First-principles data

We ran PET-MAD-S 1.6 (machine-learned potential) on Sr4N2FBr in R-3m (remark: without LO-TO splitting) and found that its highest zone-center phonon is 460 cm-1.
We ran Stillinger-Weber (force field) on ZnHgCd2S4 in #6 (remark: without LO-TO splitting) and found that its highest zone-center phonon is 425 cm-1.
When PdCo3Mn4 in #123 is calculated with LDA (remark: doubtful: it relaxed to a cell whose proportions differ from the given one's by over 8%; without LO-TO splitting), the highest zone-center phonon is 303 cm-1.
We ran HSE06 on Pb6ZnBa in #123 (remark: without LO-TO splitting) and found that its highest zone-center phonon is 106 cm-1.